DFT results

formula & case & method & remark & ΔBE(O 1s) relative to the O mean in the defect-free film [eV] \\
\hline
melt-quenched amorphous InGaZnO4 (quench rate 3 K/ps) & O atom (neighbours Ga at 1.83 Å (which has 4 O), Ga at 1.93 Å (5 O), Zn at 2.04 Å (4 O)), pristine, quenched model 4 & r2SCAN ΔSCF & not checked against measurements; a learned potential made the glass & -0.25 \\